[r²SCAN] low-density a-InGaZnO4 (ρ = 4.75 g/cm³), O atom (bonded to 2 Ga and 2 Zn; to 2 Ga and 1 Zn without the defect; 2.53 Å from the defect) at interstitial H (charge -1; as H on metal; nearest metals Ga at 1.7 Å, In at 2.0 Å, In at 2.4 Å, In at 3.2 Å and Ga at 3.4 Å) (remark: not checked against measurements; a learned potential made the glass; usually not the lowest form at this charge; without the cell's charged background, about 0.2 eV higher per unit of positive charge; with the core hole its sign may differ): initial-state O 1s core-level binding energy shift relative to the O average in the defect-free film = -0.10 eV, initial-state oxygen 1s core-electron binding energy minus that of the same atom without the defect = -0.27 eV